When the initial uptake of (cyclopentadienyl)tris(dimethylamido)hafnium with no inhibitor on Ru(0001), with a full layer of H in fcc hollows versus amorphous SiO2 with 4.1 OH per nm² (precursor at 10 Pa) is calculated with transition-state theory on optB88-vdW//r2SCAN+rVV10 (no better than guessing on published processes) (remark: r2SCAN+rVV10 missed its lab check on sticking probabilities; first steps on ideal surfaces, not a film's selectivity; one patch of a glass that a learned potential made; the slab has a lower form; this approach missed its lab check on selectivity; uptake on H-covered Ru is rough), the log10 of the uptake rate on H-covered Ru over that on SiO2 (150 °C) is -8.1, the log10 of the uptake rate on H-covered Ru over that on SiO2 (250 °C) is -7.7 and the log10 of the uptake rate on H-covered Ru over that on SiO2 (350 °C) is -7.3.